Computed values

harmonic transition-state theory on rev-vdW-DF2 gives the reaction Ru(CH3)Cp(CO)2* → Ru(cyclo[CCHCHCHCH])(CH3)(CO)2* + H* on Ru(0001) precovered with 10.1 O per nm² (1.59 nm² cell) (remark: this method missed its lab check on clean surfaces' barriers; any barrier to entering the layer is left out; may be too fast, as any rise to the separated fragments isn't counted) a log10 of the reactive sticking coefficient at 300 °C, neglecting site blocking by the layer of -4.7.
harmonic transition-state theory on RPBE//rev-vdW-DF2 predicts that the decomposition of adsorbed Ti(CH₃)Cl₃ to adsorbed Ti(CH₂)Cl₃ and adsorbed H on silicon-terminated C54 TiSi₂(111) with 5.9 preadsorbed iodine atoms per square nanometer (A = 1.36 nm²) (remark: the layer has a lower arrangement that the search missed; the surface itself rearranges; may be too fast, as any rise to the separated fragments isn't counted) has a log10 of the reactive sticking coefficient at 300 °C, neglecting site blocking by the layer of -31.6.